Simulation summary

Task: estimate the DD-PBE0 on HSE06 geometries result for Al_{Zr}-Sc_{Zr} in m-ZrO2 (charge -1, spin 1/2, about C1 symmetry, nucleus: Zr with 7 O at 2.05 to 2.30 Å, 4.76 Å from the atom with the most spin) (remark: this charge is never the stable one).
Answer: quadrupole coupling eQVzz/h of ⁹¹Zr -28.3 MHz and net spin on the atom (in its Voronoi cell) 0.001 electrons

Q: What does binary-encounter-Bethe (BEB) theory on G0W0 levels//ωB97X-D3(BJ) give for gaseous SbH2(NMe2) (name: (dimethylamido)dihydridoantimony) (remark: not checked against measurements)?
A: The total electron-impact ionization cross section at 10 eV is 0.324 Å², the total electron-impact ionization cross section at 12 eV is 1.11 Å², the total electron-impact ionization cross section at 15 eV is 2.86 Å², the total electron-impact ionization cross section at 20 eV is 6.16 Å², the total electron-impact ionization cross section at 30 eV is 10.6 Å² and the total electron-impact ionization cross section at 50 eV is 13.8 Å².

Task: estimate the LAK on r2SCAN geometries result for a Zn atom (bonded to 4 O at 1.95 to 2.09 Å) in amorphous In-Zn oxide (In:Zn = 1:3) (defect-free, quenched sample 6) (remark: such values missed their lab check; a learned potential made the glass).
Answer: quadrupole coupling C_Q of ⁶⁷Zn 49.3 MHz

Q: What does r2SCAN+rVV10 give for the reaction Si-C + CH3OH → Si-OCH3 + H-C of one molecule with one Si-C bond in amorphous SiBCN with 8% H (modelled as Si28B24N54C8H10) (mean over 3 typical bonds) (remark: barely checked against measurements; the glass is a bond-switching model; this glass's gap and easiest reactions may be those of defects; probably about 0.2 eV too low, to judge by coupled cluster on molecules; many such bonds gave no path; at some sites the attacked bond doesn't fully break)?
A: The transition-state energy (relative to the free gas and the empty glass) is 3.77 eV.

Task: estimate the r2SCAN result for an O atom (bonded to 4 In; 2.79 Å from the defect) at interstitial H (charge -1; as a hydroxyl; nearest metals Ga at 2.4 Å, In at 2.6 Å, In at 2.7 Å, In at 2.8 Å and In at 2.9 Å) in amorphous In-Ga-O with In:Ga = 3:1 (remark: such values missed their lab check; a learned potential made the glass; metals trap two of the electrons, and in HSE06 such forms are almost never as stable as charge +1; includes a lasting rearrangement of the glass).
Answer: quadrupole coupling C_Q of ¹⁷O -2.22 MHz and field-gradient asymmetry η 0.47

Task: estimate the ωB97X-D3(BJ) result for gaseous NbF5(SMe2)⁺ (doublet, in loosely held pieces, cation of: (dimethyl sulfide)pentafluoroniobium).
Answer: Hirshfeld charge on the Nb atom 1.19 e, least positive Hirshfeld charge on one F atom -0.28 e, most positive Hirshfeld charge on one F atom -0.19 e, Hirshfeld spin population on the Nb atom 0.00, lowest Hirshfeld spin population on one F atom 0.00 and highest Hirshfeld spin population on one F atom 0.03

Task: estimate the r2SCAN result for 4H-SiC:Pb (P63mc, [Pb] = 1.3×10²¹ cm⁻³, 2.78% of C sites) (periodic array of neutral dopants, site beside 4 Si (hexagonal), at the undoped r2SCAN lattice, site symmetry 3m, no spin-orbit coupling) (remark: not checked against measurements; another form is close in energy, and other methods may prefer it).
Answer: calculated mean energy of the Pb p level in the gap (above the valence band edge) 1.07 eV, calculated bottom of the Pb p level in the gap (above the valence band edge) 0.50 eV, calculated top of the Pb p level in the gap (above the valence band edge) 1.76 eV, filling of the Pb p level in the gap 100 % and share on Pb of the Pb p level in the gap 32 %

Task: estimate the HSE06 result for Al_{Si}-Si_{N} in β-Si3N4 (on the N site with 3 Si neighbours at a mean 1.73 Å, net spin 1 μB at charge +3 and 0 μB at charge +2, in a metastable form at charge +3) (remark: it has rearranged away from the named sites; one charge is never the lowest (negative U); such barriers missed their lab check, and real ones can be far lower).
Answer: classical capture barrier from the configuration-coordinate curves (hole capture at charge +2) 0.21 eV and Marcus capture barrier (hole capture at charge +2) 0.21 eV

Q: What does rev-vdW-DF2 give for Hf(HBr)N adsorbed on the Hf/N-terminated HfN(100) surface (remark: this method missed its lab check)?
A: The formation energy (against Hf(s), HBr(g), NH3(g) and H2(g)) is -0.05 eV.

Q: What does HSE06 give for B_{Si}-F_{O} in sinoite (Si2N2O) (in its lowest form at each charge) (remark: not checked against measurements)?
A: The relaxation volume (charge 0) is -2.8 Å³, the slope of the formation energy with tensile biaxial strain in the (001) plane (charge 0) is -31 meV/% and the slope of the formation energy with tensile strain under uniaxial stress along [100] (charge 0) is -64 meV/%.

Q: What does LAK with a full core hole on r2SCAN geometries give for an O atom (neighbours In at 2.01 Å (which has 5 O), In at 2.08 Å (5 O), In at 2.09 Å (5 O); 2.44 Å from the defect) at an O vacancy (charge +2; the missing O was bonded to 3 In; nearest metals In at 2.1 Å, In at 2.2 Å, In at 2.4 Å, In at 2.8 Å and In at 3.3 Å) in a-In2O3 (1 eV broadening, energy scale calibrated to ZnO's measured peak) (remark: not checked against measurements; a learned potential made the glass)?
A: The peak cross-section of the O K-edge absorption (1st of 3 peaks) is 0.74 Mb, the peak cross-section of the O K-edge absorption (2nd of 3 peaks) is 0.75 Mb and the peak cross-section of the O K-edge absorption (3rd of 3 peaks) is 0.60 Mb.

Task: estimate the r2SCAN+rVV10 result for the band of the bend of CH bonded to two C and Ru (the 3rd highest in wavenumber of 3 such; 5 modes per cell) at the reacting site before the step O-Ru(EtCp)* + N2H4 → O-Ru(NHNH2)* + EtCpH (earlier: Ru(EtCp)(dmpd) binds at O-H and loses dmpd as Hdmpd; dmpd = 2,4-dimethylpentadienyl) on α-cristobalite SiO2(101) with 4.9 single silanols per nm² (1.6 nm² cell) (remark: such values missed their lab check in r2SCAN+rVV10).
Answer: harmonic wavenumber of the band's lowest mode 839 cm-1 and harmonic wavenumber of the band's highest mode 913 cm-1

Q: What does rev-vdW-DF2 give for a Pd adatom on bare RuAl(110) (remark: the same calculation in r2SCAN+rVV10 missed its lab check on metal adatoms)?
A: The adsorption energy from the free atom (negative if bound) is -3.962 eV.

Task: estimate the ωB97M-V//ωB97X-D3(BJ) result for the gas-phase reaction WBr4I + HI → WBr3I2 + HBr.
Answer: Eckart tunneling factor at the highest transition state (100 °C) 1.2, Eckart tunneling factor at the highest transition state (200 °C) 1.1, Eckart tunneling factor at the highest transition state (300 °C) 1.1 and Eckart tunneling factor at the highest transition state (400 °C) 1.1

Task: estimate the r2SCAN on HSE06 geometries result for C_{As}-V_{As} in zinc-blende GaAs (charge +1, spin 1/2, about Cs symmetry, nucleus: As with 4 Ga at 2.45 to 2.48 Å, 2.45 Å from the atom with the most spin, mean of 2 alike) (remark: this charge is never the stable one; the isotropic part lacks core polarization; in a test radical the isotropic part was over 25% off the all-electron value).
Answer: isotropic ⁷⁵As hyperfine coupling a 29.9 MHz and axial ⁷⁵As hyperfine coupling b (A∥ = a + 2b) 9.83 MHz

Task: estimate the harmonic transition-state theory on r2SCAN+rVV10//rev-vdW-DF2 result for the reaction Ru(hfac)2(CO)2* → Ru(hfac)2(CO)* + CO* on Ru(0001) precovered with 12.6 Si per nm² (1.59 nm² cell, hfac: hexafluoroacetylacetonate) (remark: the same calculation in rev-vdW-DF2 missed its lab check on clean surfaces' barriers; the layer has a lower arrangement that the search missed; the surface itself rearranges; the search may have missed a lower arrangement of the layer; may be too fast, as any rise to the separated fragments isn't counted).
Answer: log10 of the reaction probability per collision from the gas (300 °C) -3.4

Q: What does PBEsol give for the [1-210]-oriented step edge, as found on vicinal surfaces inclined toward (10-10), on the (10-11) face of hexagonal Co in P6_3/mmc, #194 (unreconstructed, terrace ending in a close pair of planes, one layer high, from the vicinal (40-43) surface with terraces 17.0 Å wide, lowest-energy edge termination in PBEsol, whose least coordinated atom is Co with 8 neighbours, mean over the Co atoms with 9 neighbours within 2.92 Å)?
A: The outward displacement from the bulk site (normal to the vicinal surface) is -0.01 Å, the mean change in its bond lengths from the bulk is -0.4 %, the centre of its occupied d states (relative to the Fermi level) is -2.02 eV and the atomic magnetic moment is 1.71 μB.

Q: What does G0W0@ωB97X-D3(BJ)//ωB97X-D3(BJ) give for gaseous GaMe(OH)2 (name: dihydroxo(methyl)gallium) (remark: not checked against measurements)?
A: The binding energy of occupied level 2 (counted from the highest, with levels of like energy grouped) is 11.3 eV, the binding energy of occupied level 3 (counted from the highest, with levels of like energy grouped) is 12.0 eV, the binding energy of occupied level 4 (counted from the highest, with levels of like energy grouped) is 12.0 eV, the binding energy of occupied level 5 (counted from the highest, with levels of like energy grouped) is 13.5 eV, the binding energy of occupied level 6 (counted from the highest, with levels of like energy grouped) is 14.6 eV and the binding energy of occupied level 7 (counted from the highest, with levels of like energy grouped) is 14.7 eV.

Q: What does PBEsol on HSE06 geometries give for Zr on Al's site next to interstitial H in α-Al2O3 in R-3c (charge +1, spin 1/2, about C1 symmetry, nucleus: Al with 6 O at 1.88 to 1.94 Å and 1 H at 1.95 Å, 1.95 Å from the atom with the most spin) (remark: this charge is never the stable one; the isotropic part lacks core polarization)?
A: The isotropic ²⁷Al hyperfine coupling a is -8.52 MHz and the axial ²⁷Al hyperfine coupling b (A∥ = a + 2b) is 0.85 MHz.

Q: What does harmonic transition-state theory on optB88-vdW//rev-vdW-DF2 give for H loss from SiH4* to give SiH3* and H* on the Si-terminated (10-12) facet of NbSi2 already carrying 5.2 I adatoms per nm² (1.53 nm² cell) (remark: the same calculation in rev-vdW-DF2 missed its lab check on clean surfaces' barriers; the surface itself rearranges; the layer rearranges into a higher form than its reference, and a lower one may exist)?
A: The log10 of the reaction probability per collision from the gas (300 °C, if the layer doesn't block it) is -2.8.

Q: What does PBEsol give for P dopant at the coincident-lattice interphase boundary between Rh(111) and body-centred cubic Ta(110) (one solute atom per 0.75 nm², matched at 6:5 surface cells, rotated by 19.5°, Ta strained by -0.4% and -2.4%) (remark: not checked against measurements; an idealized interface, with no sites tried inside the Ta)?
A: The segregation energy from a substitutional site in bulk Rh (negative if bound) (most stable site) is -0.86 eV.

Task: estimate the r2SCAN on HSE06 geometries result for Al_{Hf}-W_{Hf} in ordered Hf0.5Zr0.5O2 in Pc, #7 (polar orthorhombic phase, Hf and Zr in alternate (001) planes, charge -1, spin 1, about C1 symmetry, nucleus: O with 1 W at 2.09 Å, 2 Zr at 2.14 to 2.29 Å and 1 Hf at 2.25 Å, 2.09 Å from the atom with the most spin).
Answer: net spin on the atom (in its Voronoi cell) 0.066 electrons

Q: What does harmonic transition-state theory on RPBE//rev-vdW-DF2 give for SiH2Cl2* → SiH2Cl* + Cl* on Si-terminated C54-TiSi2(111) with preadsorbed CH3CH(CH3)O at 4.4 nm⁻² (1.36 nm² cell) (remark: the layer has a lower arrangement that the search missed; the surface itself rearranges; counts from the reactant's rearranged layer; the top may be too high, as its layer is in a higher form than the reactant's; the search may have missed a lower arrangement of the layer; getting through the layer probably has a higher barrier)?
A: The log10 of the reaction probability per collision from the gas (300 °C, if the layer doesn't block it) is -26.9.

Q: What does r2SCAN give for a suspended (100)-oriented film, 1.94 nm in thickness, of orthorhombic IrSi in Pnma, #62 (21 atomic layers, both faces Si-terminated and cut 1.00 Å above the next Ir layer, 300 K, current along [010], by projection on atomic spheres)?
A: The share of the ballistic conductance (layer 7 from the top, Si) is 0.6 %, the share of the ballistic conductance (layer 8 from the top, Ir) is 12.9 %, the share of the ballistic conductance (layer 9 from the top, Si) is 0.5 %, the share of the ballistic conductance (layer 10 from the top, Si) is 0.5 % and the share of the ballistic conductance (layer 11 from the top, Ir) is 13.0 %.